{"compound": "Au6Pd5Zn", "space_group": "Immm, No. 71", "method": "DFT-r2SCAN", "plasma frequency [eV]": 5.43, "RMS Fermi velocity [×10⁵ m/s]": 7.65, "ρλ [×10⁻¹⁶ Ω m²]": 13.6, "minimum unscreened plasma frequency [eV]": 4.94, "largest principal value of ωp [eV]": 5.90, "electrical resistivity times electron mean free path (ρ·λ) for transport along the best axis [×10⁻¹⁶ Ω m²]": 12.0}